Simulation summary

1. NbW3Mo (Fmm2), +3% axial strain in the [010] direction: PBEsol volume per atom 16.1 Å³ per atom
2. A15 V3Ga (Pm-3n), spins alternating (111) planes: LDA (remark: doubtful) magnetic moment 0.00 μ_B/atom